DFT results

hydroxylated α-Al<sub>2</sub>O<sub>3</sub>(0001) with a bridging OH density of 15.3 nm⁻², band of the umbrella of CH3 bonded to Si (3 modes per cell) at the reacting site after the step O-H* + SiMe3(NMe2) → O-SiMe3* + HNMe2, 1.4 nm² supercell
functional: r2SCAN+rVV10
remark: such values missed their lab check in r2SCAN+rVV10; the product may have lower forms
ω<sub>harm</sub> (intensity-weighted mean): 1241 cm^-1
harmonic frequency of the deuterated isotopologue (D replacing H): 990 cm^-1